Calculated properties

At the HSE06 on r²SCAN geometries level, an O atom (bonded to 3 In and 1 Zn at 2.12 to 2.23 Å) in In-Ga-Zn oxide (amorphous, 3:1:1 metal atomic ratio) (defect-free quenched configuration #1) (remark: such values missed their lab check; a learned potential made the glass) shows a NQCC C_Q for ¹⁷O of -2.20 MHz.

According to LAK on r²SCAN geometries, an O atom (bonded to 3 In and 1 Zn; 1.92 Å from the defect) at interstitial H (charge -1; as a hydroxyl; nearest metals Zn at 2.3 Å, Zn at 2.4 Å, In at 2.7 Å, In at 2.7 Å and In at 3.1 Å) in amorphous In-Ga-Zn oxide (In:Ga:Zn = 5:1:6) (remark: such values missed their lab check; a learned potential made the glass; metals trap two of the electrons, and in HSE06 such forms are almost never as stable as charge +1; includes a lasting rearrangement of the glass; the sign means little, as η is near 1) has a NQCC C_Q for ¹⁷O of 2.31 MHz.

According to LAK on r²SCAN geometries, an O atom (bonded to 1 In, 1 Ga and 1 Zn; 3.08 Å from the defect) at an O vacancy (charge 0; the missing O was bonded to 2 In, 1 Ga and 1 Zn; nearest metals In at 1.4 Å, Ga at 1.6 Å, In at 2.5 Å, Zn at 2.6 Å and Ga at 3.7 Å) in In-Ga-Zn oxide (amorphous, 1:3:2 metal atomic ratio) (remark: such values missed their lab check; a learned potential made the glass) has a NQCC C_Q for ¹⁷O of 4.09 MHz.

According to r²SCAN with semicore states, an O atom (bonded to 1 In and 2 Ga at 1.90 to 2.10 Å) in In-Ga-Zn oxide (amorphous, 2:3:1 metal atomic ratio) (defect-free quenched configuration #2) (remark: such values missed their lab check; a learned potential made the glass) has a NQCC C_Q for ¹⁷O of 3.83 MHz.

According to HSE06 on r²SCAN geometries, an O atom (bonded to 1 Ga and 3 Zn; 3.20 Å from the defect) at an O vacancy (charge 0; the missing O was bonded to 1 Ga and 2 Zn; nearest metals Zn at 1.4 Å, Zn at 1.6 Å, Ga at 1.6 Å, Zn at 3.5 Å and Ga at 3.6 Å) in amorphous InGaZnO4 of low density (5.24 g/cm³) (remark: such values missed their lab check; a learned potential made the glass) has a NQCC C_Q for ¹⁷O of -1.92 MHz.

According to r2SCAN meta-GGA, an O atom (bonded to 1 In and 3 Zn; 2.80 Å from the defect) at interstitial H (charge +1; as a hydroxyl; nearest metals Zn at 2.3 Å, Zn at 2.4 Å, Zn at 2.5 Å, Zn at 2.6 Å and Zn at 2.7 Å) in a-In-Zn-O (cation ratio In:Zn = 1:3) (remark: such values missed their lab check; a learned potential made the glass; the sign means little, as η is near 1) has a NQCC C_Q for ¹⁷O of 0.94 MHz and an EFG tensor asymmetry of 0.99.

According to r2SCAN meta-GGA, an O atom (bonded to 2 In, 1 Ga and 1 Zn; 3.33 Å from the defect) at an O vacancy holding one H (charge -1; as H on metal; the missing O was bonded to 3 In and 1 Zn; nearest metals Ga at 1.6 Å, In at 1.7 Å, In at 2.4 Å, Zn at 3.0 Å and In at 3.6 Å) in amorphous In-Ga-Zn oxide (In:Ga:Zn = 2:1:1) (remark: such values missed their lab check; a learned potential made the glass; metals trap two of the electrons, and in HSE06 such forms are almost never as stable as charge +1) has a NQCC C_Q for ¹⁷O of 1.30 MHz and an EFG tensor asymmetry of 0.84.

At the LAK on r²SCAN geometries level, an O atom (bonded to 1 Ga and 2 Zn at 1.84 to 1.97 Å) in In-Ga-Zn oxide (amorphous, 1:1:2 metal atomic ratio) (defect-free quenched configuration #3) (remark: such values missed their lab check; a learned potential made the glass) shows a NQCC C_Q for ¹⁷O of 5.84 MHz.